First-principles data

crystal	system	method	remark	result
hydroxylated (101) face of α-cristobalite SiO2 with 4.9 OH nm⁻² present as single silanols	band of the O-H stretch of OH bonded to Hf and Zr (one mode per cell) at the reacting site after the step Zr-O-H* + HfCl4 → Zr-O-HfCl3* + HCl (earlier: ZrCl4 binds at O-H and loses Cl as HCl, then H2O replaces the grafted group's Cl with OH, releasing HCl (three times)), in-plane cell area of 1.6 nm²	DFT (PBEsol)	not checked against measurements; the product may have lower forms; rough, from few k-points	IIR per cell (in-plane, x + y) 120 km/mol
SiH3SiHSiH3* dissociation into SiH3SiH* + SiH3* on the silicon-terminated (210) surface of HfSi (b < c < a setting)	-	RPBE//rev-vdW-DF2	not checked against measurements; an adsorbate has partly split	reaction energy at infinite separation of the adsorbed species -0.08 eV